rubidium gallium vanadium fluoride Rb4GaVF12 [P-3m1], uniaxial strain ε = -3% along [0001]
functional: PBEsol
remark: doubtful
harmonic average of the effective mass of holes over crystal directions: 6.666 m_0

MnTe, sheet
functional: HSE03
remark: not the ground state
calculated energy gap: 0.00 eV